DFT results

Crystal; Symmetry; System; Functional; Electronic density of states near the Fermi level (within about 0.4 eV) [states/eV per atom]; net μ_spin per cell [μ_B]; Maximum local spin moment [μ_B]
rhombohedral CrRu2Sn; R-3m; cadmium substitutional on tin (Cd_Sn), 1/8 substitution; DFT (PBEsol); 0.757; 0.000; 2.193